{"formula": "amorphous In-Zn mixed oxide with a molar In-to-Zn ratio of 5:1", "case": "In atom (bonded to 5 O; to 6 O without the defect; 2.44 Å from the defect) at an O vacancy (charge 0; the missing O was bonded to 3 In; nearest metals In at 2.3 Å, In at 2.3 Å, In at 2.4 Å, In at 2.8 Å and In at 3.2 Å)", "xc": "HSE06 on r²SCAN geometries", "remark": "such values missed their lab check, which had only other elements; a learned potential made the glass", "C_Q (e²qQ/h) of ¹¹⁵In [MHz]": 249}